First-principles data

[PBEsol+U] Li4AuNI2 [Immm]: volume = 20.6 Å³/atom
[HSE06] monoclinic ordered Sr0.75Ca0.25Se2 [P2], +2.4% strain applied along the [001] axis: volume = 28.7 Å³/atom
[BEEF-vdW] rhombohedral ordered Cd0.25Mg0.75Te [R3m]: volume = 35.4 Å³/atom
[r2SCAN+rVV10] orthorhombic CaPbHf2O6 [Imm2]: volume = 13.3 Å³/atom